DFT results

| Crystal | Symmetry | System | Functional | Remark | Surface energy [J/m2] |
|---|---|---|---|---|---|
| Mg$_{2}$Cd$_{3}$Se$_{3}$Te$_{2}$ (11$\bar{2}$0) | No. 160 | 8.8 Å thick layer | DFT (LDA) | doubtful: it includes the strain energy of another functional's geometry | 0.39 |